First-principles data

[DFT-PBEsol] hexagonal Co3PdNi2 (P-6m2): elastic constant C13 = 137.9 GPa, elastic constant C33 = 401.2 GPa, elastic constant C44 = 81.88 GPa, largest spin moment on one atom = 1.818 μB, Poisson's ratio (Hill average) = 0.312, longitudinal speed of sound in a polycrystal = 6.000 km/s
[DFT-PBEsol] CdInPSe (R3m): elastic constant C13 = 37.80 GPa, elastic constant C33 = 104.9 GPa, elastic constant C44 = 19.66 GPa, Poisson's ratio (Hill average) = 0.326, longitudinal speed of sound in a polycrystal = 4.138 km/s, transverse speed of sound in a polycrystal = 2.104 km/s
[DFT (r2SCAN)] FeCo4Pt (P6/mmm): elastic constant C13 = 126.5 GPa, elastic constant C33 = 378.2 GPa, elastic constant C44 = 4.75 GPa, largest spin moment on one atom = 3.069 μB, Poisson's ratio (Hill average) = 0.406, longitudinal speed of sound in a polycrystal = 4.744 km/s
[DFT-PBEsol] tetragonal MnCoAl (P4/nmm): elastic constant C13 = 165.8 GPa, elastic constant C33 = 266.4 GPa, elastic constant C44 = 175.1 GPa, largest spin moment on one atom = 1.387 μB, Poisson's ratio (Hill average) = 0.252, longitudinal speed of sound in a polycrystal = 7.298 km/s
[vdW-DF-C09] trigonal ordered InSe0.75S0.25 (P3m1): elastic constant C13 = 18.81 GPa, elastic constant C33 = 44.86 GPa, elastic constant C44 = 13.86 GPa, Poisson's ratio (Hill average) = 0.280
[DFT-PBEsol] tetragonal CoPt5Cu4 (P4/mmm): elastic constant C13 = 197.8 GPa, elastic constant C33 = 264.9 GPa, elastic constant C44 = 109.9 GPa, largest spin moment on one atom = 1.987 μB, Poisson's ratio (Hill average) = 0.340, longitudinal speed of sound in a polycrystal = 4.595 km/s
[DFT-PBEsol] rhombohedral BaZrP2 (R-3m): elastic constant C13 = 56.28 GPa, elastic constant C33 = 153.4 GPa, elastic constant C44 = 62.96 GPa, Poisson's ratio (Hill average) = 0.256, longitudinal speed of sound in a polycrystal = 5.189 km/s, transverse speed of sound in a polycrystal = 2.972 km/s
[DFT-PBEsol] rhombohedral Li4ZnN2 (R-3m): elastic constant C13 = 27.66 GPa, elastic constant C33 = 229.5 GPa, elastic constant C44 = 38.73 GPa, Poisson's ratio (Hill average) = 0.224, longitudinal speed of sound in a polycrystal = 6.841 km/s, transverse speed of sound in a polycrystal = 4.082 km/s
[BLYP+D3(BJ)] LaFI2 (P63/mmc): elastic constant C13 = 16.01 GPa, elastic constant C33 = 46.73 GPa, elastic constant C44 = 16.00 GPa, Poisson's ratio (Hill average) = 0.272
[DFT-PBEsol] Y3MnAl3Si2 (P-62m) (remark: not the ground state): elastic constant C13 = 68.11 GPa, elastic constant C33 = 180.0 GPa, elastic constant C44 = 101.2 GPa, largest spin moment on one atom = 2.133 μB, Poisson's ratio (Hill average) = 0.197, longitudinal speed of sound in a polycrystal = 6.596 km/s
[DFT-PBEsol] tetragonal MnIr4 (I4/m) (remark: not the ground state): elastic constant C13 = 208.6 GPa, elastic constant C33 = 496.0 GPa, elastic constant C44 = 256.9 GPa, largest spin moment on one atom = 2.052 μB, Poisson's ratio (Hill average) = 0.223, longitudinal speed of sound in a polycrystal = 5.386 km/s
[DFT (r2SCAN)] rhombohedral CsHSe (R3m): elastic constant C13 = 7.63 GPa, elastic constant C33 = 8.49 GPa, elastic constant C44 = 7.34 GPa, Poisson's ratio (Hill average) = 0.325, longitudinal speed of sound in a polycrystal = 2.075 km/s, transverse speed of sound in a polycrystal = 1.056 km/s
[rVV10] hexagonal TeAsCl (P6_3mc): elastic constant C13 = 20.69 GPa, elastic constant C33 = 43.41 GPa, elastic constant C44 = 16.03 GPa, Poisson's ratio (Hill average) = 0.270
[DFT-PBEsol] tetragonal Nb2MoZn (P4/mmm): elastic constant C13 = 143.8 GPa, elastic constant C33 = 242.0 GPa, elastic constant C44 = 80.56 GPa, Poisson's ratio (Hill average) = 0.319, longitudinal speed of sound in a polycrystal = 5.720 km/s, transverse speed of sound in a polycrystal = 2.951 km/s
[DFT (r2SCAN)] tetragonal MgMnNi2N (P4/mmm): elastic constant C13 = 80.75 GPa, elastic constant C33 = 333.4 GPa, elastic constant C44 = 58.16 GPa, largest spin moment on one atom = 3.462 μB, Poisson's ratio (Hill average) = 0.295, longitudinal speed of sound in a polycrystal = 6.460 km/s
[DFT-PBEsol] tetragonal IrRhCoAl3 (P4mm): elastic constant C13 = 144.7 GPa, elastic constant C33 = 365.4 GPa, elastic constant C44 = 135.0 GPa, largest spin moment on one atom = 0.303 μB, Poisson's ratio (Hill average) = 0.262, longitudinal speed of sound in a polycrystal = 6.305 km/s
[DFT-PBEsol] tetragonal Rb2RuCl4Br2 (I4/mmm): elastic constant C13 = 10.81 GPa, elastic constant C33 = 19.16 GPa, elastic constant C44 = 8.83 GPa, largest spin moment on one atom = 1.303 μB, Poisson's ratio (Hill average) = 0.287, longitudinal speed of sound in a polycrystal = 2.471 km/s
[DFT-PBEsol] trigonal InGeO3 (P-31m): elastic constant C13 = 67.57 GPa, elastic constant C33 = 138.8 GPa, elastic constant C44 = 30.22 GPa, Poisson's ratio (Hill average) = 0.322, longitudinal speed of sound in a polycrystal = 5.564 km/s, transverse speed of sound in a polycrystal = 2.851 km/s
[DFT-PBEsol] hexagonal RuCoNi2 (P-6m2): elastic constant C13 = 153.7 GPa, elastic constant C33 = 429.7 GPa, elastic constant C44 = 91.51 GPa, largest spin moment on one atom = 1.779 μB, Poisson's ratio (Hill average) = 0.318
[DFT-PBEsol] tetragonal YZrN2 (P4/mmm): elastic constant C13 = 91.74 GPa, elastic constant C33 = 479.9 GPa, elastic constant C44 = 144.5 GPa, Poisson's ratio (Hill average) = 0.209, longitudinal speed of sound in a polycrystal = 7.992 km/s, transverse speed of sound in a polycrystal = 4.845 km/s
[DFT-PBEsol] tetragonal FrK2CrO4 (I-42m): elastic constant C13 = 26.12 GPa, elastic constant C33 = 42.04 GPa, elastic constant C44 = 9.95 GPa, largest spin moment on one atom = 0.761 μB, Poisson's ratio (Hill average) = 0.363, longitudinal speed of sound in a polycrystal = 3.375 km/s
[rVV10] trigonal Li2RuBr6 (P-31m): elastic constant C13 = 8.58 GPa, elastic constant C33 = 30.81 GPa, elastic constant C44 = 4.50 GPa, largest spin moment on one atom = 1.313 μB, Poisson's ratio (Hill average) = 0.303
[DFT-PBEsol] tetragonal MgTi2Mo (P4/mmm): elastic constant C13 = 66.94 GPa, elastic constant C33 = 97.90 GPa, elastic constant C44 = 24.84 GPa, Poisson's ratio (Hill average) = 0.336, longitudinal speed of sound in a polycrystal = 5.290 km/s, transverse speed of sound in a polycrystal = 2.630 km/s
[DFT-PBEsol] tetragonal Rb2PdI6 (rubidium hexaiodopalladate) (I4/m) (remark: doubtful: it relaxed to a cell whose proportions differ from the given one's by over 8%): elastic constant C13 = 11.51 GPa, elastic constant C33 = 20.81 GPa, elastic constant C44 = 1.79 GPa, Poisson's ratio (Hill average) = 0.390, longitudinal speed of sound in a polycrystal = 1.910 km/s, transverse speed of sound in a polycrystal = 0.811 km/s